Crystal & Space group & Case & Method & Electronic density of states near the Fermi level (within about 0.4 eV) [states/eV per atom] \\
\hline
Sc$_{6}$ZnTe$_{2}$ & P$\bar{6}$2m, #189 & Ti$_\text{Sc}$ center (12-fold site), 1-in-18 replacement & HSE06 hybrid DFT & 0.712 \\